Calculated properties

Task: estimate the LAK result for Sb_Se (site 1 of 4) in In2 Se6 Zn3 (space group #146) (1 in every 18 substituted) (remark: doubtful: it includes the strain energy of another functional's geometry).
Answer: energy of substitution 2.47 eV

Task: estimate the DFT (PBEsol) result for Te_Ca⁰ in Ca3 La1 Te8 Y3 (space group #166) (30-atom simulation cell) (remark: doubtful: the cell, or its vacuum, may be too small for this result).
Answer: DOS near EF (about ±0.4 eV) 0.267 states/eV per atom

Task: estimate the DFT (PBEsol) result for Ga_Ge in Ge2 N4 Si1 (space group #141) (1 in every 8 substituted) (remark: doubtful).
Answer: net spin magnetic moment per cell 0.047 Bohr magnetons and maximum site-projected spin moment 0.006 Bohr magnetons

Q: What does rMS-RPBEl give for a neutral Cu vacancy in ZrCu2Zn (space group Fm-3m) (32-atom cell, from the pure elements) (remark: doubtful: it includes the strain energy of another functional's geometry)?
A: The E_form is 0.86 eV.

Experimentally, bulk LiZnAs (F-43m) has a band gap of 1.5 eV (direct).
Q: What does DFT (r2SCAN) give for the (110) half-Heusler lithium zinc arsenide surface (film 16.6 angstroms in thickness)?
A: The calculated VBM–CBM gap is 1.26 eV.

Task: estimate the OFR2 result for Sc6O5 (space group C2/m).
Answer: E_f -2.75 eV per atom

Task: estimate the optB88-vdW result for the (110) Hf1 N4 Ti1 Zr2 surface (space group #99) (film 6.7 angstroms in thickness) (remark: doubtful).
Answer: DOS near EF (about ±0.2 eV) 0.397 states/eV per atom

Q: What does DFT (PBEsol) give for Al1 Ba3 O1 (space group #221)?
A: The bulk modulus B is 37 GPa.

Q: What does DFT (r2SCAN) give for V_Mn⁰ in Co1 Ir2 Mn1 (space group #123) (32-atom simulation cell)?
A: The mean radial displacement of the defect's first coordination shell (positive outward) is -0.048 angstrom and the maximum host-atom displacement is 0.067 angstrom.

Q: What does DFT (PBEsol) give for the (101) Ta1 V5 W4 surface (space group #123) (film 9.0 angstroms in thickness)?
A: The surface energy is 3.47 J m⁻².

Q: What does BLYP give for the (100) Fe1 Ir2 Pt1 surface (space group #119) (film 5.7 angstroms in thickness)?
A: The DOS near EF (about ±0.2 eV) is 1.352 states/eV per atom, the spin polarization around the Fermi energy is -9.58 % and the maximum site-projected spin moment is 3.116 Bohr magnetons.

Q: What does DFT (PBEsol) give for the (110) Cd2 S1 Se1 surface (space group #141) (film 7.8 angstroms in thickness)?
A: The surface energy is 0.57 J m⁻².

Task: estimate the HISS result for the (110) O7 V2 Y2 surface (space group #12) (film 5.3 angstroms in thickness).
Answer: CBM depth below vacuum 2.60 eV

Task: estimate the DFT (PBEsol) result for Si_Sb in Fr1 Mn1 Sb1 (space group #129) (1 in every 8 substituted).
Answer: energy of substitution 1.18 eV

Q: What does DFT (PBEsol) give for the (001) face of potassium cyanide (KCN) (space group #59) (film 10.5 angstroms in thickness)?
A: The surface energy is 0.31 J m⁻².

Q: What does PET-OMat-S+D3(BJ) (machine-learned potential) give for a sheet of 2H-SnS2 (space group P-3m1) (5 layers)?
A: The cleavage energy is 0.33 J m⁻².

Task: estimate the vdW-DF-cx result for Se1 Zr1 (space group #63).
Answer: E_f -1.39 eV per atom

Task: estimate the hybrid DFT (HSE06) result for CaSn2Te3 (space group Immm).
Answer: E_f -0.77 eV per atom

Task: estimate the PET-OMat-S+D3(BJ) (machine-learned potential) result for V_S⁰ in Br1 H3 S1 (space group #160) (35-atom supercell, elemental reference states).
Answer: E_form 1.29 eV

Task: estimate the vdW-DF-cx result for V_Pb⁰ (site 3 of 4) in Pb4 S7 Sn3 (space group #44) (28-atom supercell, elemental reference states) (remark: doubtful: it includes the strain energy of another functional's geometry).
Answer: E_form 2.35 eV

Task: estimate the TM result for Nb_V in Mo1 V1 (space group #221) (1 in every 16 substituted).
Answer: DOS near EF (about ±0.4 eV) 0.848 states/eV per atom

Q: What does hybrid DFT (HSE06) give for the (110) surface of AgBi2F8 (space group C2/m) (3.5 Å film)?
A: The work function Φ is 7.01 eV.

Q: What does DFT (r2SCAN) give for I1 O2 Pb1 Sb1 (space group #11)?
A: The Debye temperature from elastic wave velocities is 156.1 K.

Q: What does PET-OMAD-S (machine-learned potential) give for Al1 In1 Zr2 (space group #123)?
A: The bulk modulus B is 103 GPa.